Relaxed structures from a DFT study of the gas-phase abstraction AlH(CH3)2 + O → AlH(CH2)(CH3) + OH

They can include metastable forms and fragments. Learned potentials proposed many of the starting structures.

The products' complex (1 Al, 2 C, 7 H and 1 O atoms, triplet), relaxed in ωB97X-D3(BJ):
11
pbc="F F F"
Al -0.791 -0.097 0.38
C -0.982 -0.82 -1.406
H 0.039 -2.02 1.487
H -0.454 -1.707 -1.787
H -1.677 -0.414 -2.154
C 1.326 1.192 0.26
H 1.437 1.448 1.316
H 0.983 1.961 -0.437
H 1.878 0.332 -0.131
H -1.531 1.236 0.827
O -0.226 -1.111 1.643
